AlGa2AsS3 (010) surface (Cm) by r2SCAN+rVV10 -> ionization potential (IP) 5.93 eV